Compound  Symmetry  Method  Net magnetic moment [μB per atom]
EuCu₂Sb₂  P4/nmm  DFT-r2SCAN  0.0
Gd2Ti4O11  C2/c  DFT-r2SCAN  0.0